Calculated properties

1. Sr₂Ni₄Mg₃Zn₃ [Cmmm, orthorhombic]: r2SCAN-L (remark: doubtful: the cell and its end members may not have kept one structure) ΔE_mix vs. P6/mmm SrNi₂Zn₃ and P6/mmm SrNi₂Mg₃ 7.848 meV per atom